formula & case & functional & magnetization M [μB/atom] \\
\hline
TiAu2Al & (110) film, about 9 Å thick, with In for the outermost Al & GGA-PBEsol & 0.17 \\